First-principles data

| compound | space group | method | result |
|---|---|---|---|
| Au2GeSSe2 | Cmc21 | HISS | theoretical smallest direct gap 2.434 eV; directionally averaged hole effective mass (harmonic mean) 0.750 mₑ |
| CsMgInBr2Cl4 | No. 5 | DD-r2SCANH | theoretical smallest direct gap 6.749 eV |